Bi substituting for Se in MgZnSeTe (R3m) (1 in 16) was studied in r2SCAN+D3(BJ)-ATM, where its total spin moment per cell equals 1 μ_B and its maximum spin magnetic moment on a single atom equals 0.270 μ_B.

A Cd atom occupying an In lattice site (CdIn) in Y₂ScInN₄ (Pmm2) (1 in every 4 substituted) was studied in DFT-r2SCAN (remark: doubtful: the moment doesn't fit the electron count, so bands are partly filled on this k-mesh), where its total spin moment per cell equals 0.662 μ_B and its maximum spin magnetic moment on a single atom equals 0.117 μ_B.

Within DFT-PBEsol, a Co atom occupying a Ni lattice site (CoNi) in MnNiZn₆ (P4/mmm) (1 in every 4 substituted) (remark: doubtful) is found to have a total spin moment per cell of 11.56 μ_B.

Within DFT-PBEsol, a Sb atom occupying a Se lattice site (SbSe) in Ga₃AlSeTe₅ (Cm) (1 in every 5 substituted) is found to have a total spin moment per cell of 1 μ_B and a maximum spin magnetic moment on a single atom of 0.288 μ_B.